Calculated properties

BLYP gives IrRhNi2Al4 (P4/mmm) a density of states N(E) averaged over approximately EF ± 0.4 eV of 0.399 states/eV per atom.